r2SCAN meta-GGA predicts that an O atom (bonded to 4 In; 2.48 Å from the defect) at an O vacancy holding one H (charge -1; as H on metal; the missing O was bonded to 3 In; nearest metals In at 1.7 Å, In at 1.9 Å, In at 2.2 Å, In at 3.3 Å and In at 3.7 Å) in amorphous In2O3 (remark: such values missed their lab check; a learned potential made the glass; the structure isn't a minimum in HSE06; it may ionize in a larger cell; metals trap two of the electrons, and in HSE06 such forms are almost never as stable as charge +1) has an oxygen-17 quadrupolar coupling C_Q of 0.81 MHz and an EFG asymmetry parameter η of 0.05.
HSE06 on r2SCAN geometries gives tungsten diffusion via vacancies in MoC (space group P-6m2, hexagonal) (occupying the Mo lattice site, associated with a missing Mo atom) (remark: not checked against measurements; a hybrid on so coarse a k-mesh is unreliable in a metal; activation energies built on it missed their lab check) an E_m in the (001) plane of 3.41 eV and a highest transition-state energy among the impurity hops, referenced to the ground-state impurity–vacancy complex of 3.41 eV.
DD-RSH-CAM gives Mnᵢ in HfZrO₄ (space group P-1, triclinic) (alloy with an ordered atomic arrangement) (remark: a lower state may be missing; less sure for a partly filled d or f shell; a charge may not be stable; this method missed its lab check) a (+4/+3) level relative to the valence band maximum of 0.30 eV and a (+4/+3) level's depth below the conduction band minimum of 6.23 eV.
harmonic transition-state theory on r2SCAN+rVV10//rev-vdW-DF2 predicts that the reaction Ru(EtCp)(dmpd)* → Ru(dmpd)* + (EtCp)* on Ru(10-15) precovered with 5.9 NH per nm² (1.69 nm² cell, dmpd: 2,4-dimethylpentadienyl) (remark: the same calculation in rev-vdW-DF2 missed its lab check on clean surfaces' barriers; the barrier may be far too high, as the path may not begin at the reactant's lowest pose; the saddle has no imaginary mode on a rigid slab; the layer rearranges into a higher form than its reference, and a lower one may exist; the search may have missed a lower arrangement of the layer; may be too fast, as any rise to the separated fragments isn't counted) has a log10 of the reactive sticking coefficient at 300 °C, neglecting site blocking by the layer of 0.0.